| crystal | symmetry | theory | remark | energy of mixing from MgSiS3 and CdSiS3 in the R-3 structure [meV/atom] |
|---|---|---|---|---|
| ordered Mg0.5Cd0.5SiS3 | No. 146 | HSE06 | doubtful: it includes the strain energy of another functional's geometry | 4.076 |